{"compound": "fcc Ag", "method": "DFT-LDA", "Drude plasma energy (mean over directions) [eV]": 8.956, "resistivity times mean free path, ρλ (mean over directions) [10⁻¹⁶ Ω m²]": 8.660, "lab value": "plasma energy = 9.1 eV (Drude, interband term separate)"}